HfTa3Se3O5 (Pmm2) was studied in r2SCAN (remark: doubtful: it includes the strain energy of another functional's geometry), where its energy relative to the composition-weighted average of HfTa3O8 and HfTa3Se8 in their Pmmm forms equals 101.8 meV/atom.